r2SCAN+rVV10 gives B-Ta2O5 (C2/c) an effective mass of electrons of 1.97 m0.